CaRh2GeP (I4mm), (100) surface, 10.1 Å film by MS0 -> D(E) averaged from about 0.2 eV below to about 0.2 eV above E_F 0.487 states/eV per atom
(100)-oriented YCu₄Zn₂ surface (I4/mmm, No. 139), t_film = 9.5 Å by HSE (remark: doubtful: it includes the strain energy of another functional's geometry) -> E_surf 1.37 J/m^2
FePtCu (Imm2, No. 44) by GGA-PBEsol -> D(E) averaged from about 0.4 eV below to about 0.4 eV above E_F 0.620 states/eV per atom, spin polarisation near the Fermi level -44.15 %, highest spin magnetic moment among all atomic sites 2.908 Bohr magnetons
Hf₃TaRu₂ (P4/mmm, No. 123) by GGA-PBEsol -> D(E) averaged from about 0.4 eV below to about 0.4 eV above E_F 0.637 states/eV per atom
AgCu4 (I4/mmm), (110) surface, 3.8 Å film by PET-OMAD-S (machine-learned potential) -> E_surf 1.62 J/m^2
LaYRu₄ (F4̄3m, No. 216), neutral Ru-on-Y antisite defect, supercell size: 24 atoms by HSE -> D(E) averaged from about 0.4 eV below to about 0.4 eV above E_F 0.988 states/eV per atom
Ga₂Al₂B₂AsP₅ (C2, No. 5) by PET-OMAD-S (machine-learned potential) -> polycrystalline shear modulus in the Voigt-Reuss-Hill approximation 53.82 GPa, isotropic Young's modulus in the Voigt–Reuss–Hill (VRH) scheme 136.6 GPa, maximum zone-centre phonon frequency ω_max of the modelled cell 637.0 cm-1, alloy formation enthalpy from the Imm2 parent compounds GaAlBP₃ and GaAlBAs₃ 7.778 meV atom⁻¹, Poisson's ratio (Voigt–Reuss–Hill average) 0.269, empirically predicted hardness H_V 8.127 GPa
Zr₂TiSiO₈ (Cmm2, No. 35) by r²SCAN -> calculated max. energy gap near E_F 2.595 eV, calculated energy separation between the highest filled and lowest empty states 2.595 eV